Computed values

r2SCAN+SOC gives Rb2LaAcSe4 [P2/m] a valence-band spin splitting of 0.00 meV, a coefficient α of the SOC-induced valence-band spin splitting of 0.00 eV Å, a spin-orbit-induced spin splitting in the conduction band of 0.00 meV and a conduction band spin splitting parameter α_c of 0.00 eV Å.